| Crystal | Symmetry | Case | Method | Surface energy σ [J m⁻²] |
|---|---|---|---|---|
| (100)-oriented YCoSi2 surface | Cmcm, #63 | non-spin-polarized | r²SCAN | 1.77 |
| (112)-oriented ZnBeTe2 surface | P-4m2, #115 | - | r2SCAN+rVV10 | 0.49 |
| (10-12)-oriented In2Bi surface | P63/mmc, #194 | - | r2SCAN+rVV10 | 0.48 |
| LaAgSi2 | Cmcm | (061) surface | r²SCAN | 1.02 |